Calculated properties

| Formula | Symmetry | System | Theory | PBEsol energy relative to the mixture of competing phases [meV/atom] |
|---|---|---|---|---|
| AlZr₂N MAX phase | - | compare: mixture | PBEsol against the same mixture relaxed again | 23 |
| Ru₃TaC | Pm-3m | compare: mixture | PBEsol against the same mixture relaxed again | 181 |
| orthorhombic CuGeO₃ | Pmma | compare: mixture | PBEsol against the same mixture relaxed again | 83 |
| SnSO₄ | Pnma | compare: mixture | PBEsol against the same mixture relaxed again | -2 |
| CaScS2 | R-3m | compare: mixture | PBEsol against the same mixture relaxed again | 40 |
| InSnI4 | P1 | compare: mixture | PBEsol against the same mixture relaxed again | 45 |
| HfC₂N₄ | P4₂/mnm | compare: mixture | PBEsol against the same mixture relaxed again | 75 |
| Au₅Ba | P6/mmm | compare: mixture | PBEsol against the same mixture relaxed again | -56 |
| Al₂₀GaV₂ | Fd-3m | compare: mixture | PBEsol against the same mixture | 10 |
| ordered SrTe₀.₄S₀.₆ | R-3m | compare: mixture | PBEsol against the same mixture relaxed again | 35 |
| Zn₂Ca₆As₂Se₅ | R-3m | compare: mixture | PBEsol against the same mixture relaxed again | 1 |
| Ni₄YCa | F-43m | compare: mixture | PBEsol against the same mixture relaxed again | 7 |